According to HSE06@PBE, hexagonal zinc sulfide (-0.5% isotropic strain within the (0001) plane) has a calculated smallest direct gap of 3.227 eV. When unstrained ZnS (2H, P63mc) is measured, the band gap is 3.91 eV (2 K, gap at Gamma).